[HSE06] monoclinic ZrO₂, C_O-V_O, charge +1, spin 1/2, on the O site with 4 Zr at a mean 2.21 Å and the O site with 3 Zr at a mean 2.09 Å, about C1 symmetry, nucleus: Zr with 6 O at 2.06 to 2.32 Å and 1 C at 2.39 Å, 2.39 Å from the atom with the most spin (remark: this charge is never the stable one; the isotropic part is numerically unsure by about 3 MHz; the isotropic part lacks core polarization): a_iso(⁹¹Zr) = -19.1 MHz